Task: estimate the r²SCAN result for an In atom (bonded to 6 O; to 5 O without the defect; 2.90 Å from the defect) at interstitial H (charge -1; as a hydroxyl; nearest metals In at 2.7 Å, In at 2.9 Å, In at 2.9 Å, In at 3.0 Å and In at 3.2 Å) in amorphous In2O3 (remark: such values missed their lab check, which had only other elements; a learned potential made the glass; the structure isn't a minimum in HSE06; it may ionize in a larger cell; metals trap two of the electrons, and in HSE06 such forms are almost never as stable as charge +1; includes a lasting rearrangement of the glass).
Answer: QCC C_Q for In-115 -168 MHz and asymmetry η<sub>Q</sub> of the quadrupole coupling tensor 0.72